Compound	Symmetry	Case	Method	Remark	Result
CoCu3	#187	(11-20)-oriented surface, 3.7 Å film	DFT-PBEsol	doubtful	N(E) within ~0.2 eV of E_F 0.627 states/eV per atom
Nb6Ni7	-	(10-11)-oriented film, about 8 Å thick	DFT-PBEsol	-	N(E) within ~0.2 eV of E_F 1.160 states/eV per atom
Sr2CaGa2Ge2	Immm	(010) surface, 9.2 Å film	DFT-r2SCAN	-	N(E) within ~0.2 eV of E_F 0.499 states/eV per atom
Rb2OsF6	#225	(111)-oriented surface, 14.9 Å film	DFT-r2SCAN	doubtful: the run may have ended in a false, metastable or unconverged electronic or spin state	N(E) within ~0.2 eV of E_F 0.418 states/eV per atom; spin polarisation of the electronic states near the Fermi level -100 %
Mo2Pd3	I4/mmm	(001) surface, 9.9 Å film	DFT (LDA)	-	N(E) within ~0.2 eV of E_F 0.863 states/eV per atom
Ta3Ni2	I4/mmm	(110) surface, 8.9 Å film	DFT-PBEsol	-	N(E) within ~0.2 eV of E_F 1.125 states/eV per atom
Ta3Mo	-	(001)-oriented film, about 11 Å thick ({332} on the underlying cubic axes), with Nb for the outermost Ta	DFT-HSE06	-	N(E) within ~0.2 eV of E_F 0.685 states/eV per atom
Ir2ZnAl	-	(110)-oriented film, about 13 Å thick, with Co for the outermost Ir	DFT-HSE06	doubtful	N(E) within ~0.2 eV of E_F 0.249 states/eV per atom
Ti3MoCo2	-	(101)-oriented film, about 9 Å thick ({310} on the underlying cubic axes), with Ir for the outermost Co	DFT-r2SCAN	-	N(E) within ~0.2 eV of E_F 0.704 states/eV per atom; spin polarisation of the electronic states near the Fermi level 32.09 %; maximum site-projected spin moment 1.431 μ_B
Sc3PdNi2	#123	(101)-oriented surface, 12.0 Å film	DFT-HSE06	-	N(E) within ~0.2 eV of E_F 0.510 states/eV per atom
Sc2SbTe	P63/mmc	-	DFT-HSE06	-	N(E) within ~0.2 eV of E_F 0.484 states/eV per atom
AuCu3-type YPd3	-	(111)-oriented surface, 7.0 Å film	DFT-HSE06	-	N(E) within ~0.2 eV of E_F 0.247 states/eV per atom